* O-deficient t-ZrO$_2$ (P42/nmc) with 1.56% of O sites vacant and uncompensated, Zr$_{32}$O$_{63}$ cell, energetically most favorable orientation of this phase when held to the polar phase's (001) plane at +2% equibiaxial strain: r2SCAN+rVV10 (remark: not checked against measurements; the tetragonal cell is distorted, and is tetragonal only on average) shortest lattice parameter of the pseudocubic cell 5.136 Å, length of the middle pseudocubic axis 5.163 Å, longest pseudocubic lattice parameter 5.375 Å
* dissociation of the gas-phase dimer (TaCl$_5$)2 into two TaCl$_5$ monomers: r2SCAN-D4//ωB97X-D3(BJ) (remark: not checked against measurements) bond strength (BDE, 0 K) 0.61 eV
* amorphous InGaZnO_x (In/Ga/Zn molar ratio 10/1/1), O atom (bonded to 3 In at 2.06 to 2.18 Å), defect-free, melt-quenched sample 3: r2SCAN meta-GGA (remark: such values missed their lab check; a learned potential made the glass; the sign means little, as η is near 1) C_Q (e²qQ/h) of ¹⁷O 4.52 MHz, EFG asymmetry parameter η 0.93
* amorphous HfO$_2$ film with TiN(001) top and bottom electrodes and 5.2 × 10¹⁴ cm⁻² of extra oxygen, Ti atom (bonded to 5 N at 1.93 to 2.12 Å; 2.4 Å from the defect's centre; 0.3 Å into the electrode from the electrode's outer plane) at an O vacancy (2.1 Å into the amorphous HfO2 from the electrode's outer plane) in a stack: r2SCAN ΔSCF (remark: atoms' shifts narrowly missed their lab check; one small model of the interface; the stack has a lower, rebuilt form) defect-induced shift in the Ti 2p binding energy of the same atom -0.56 eV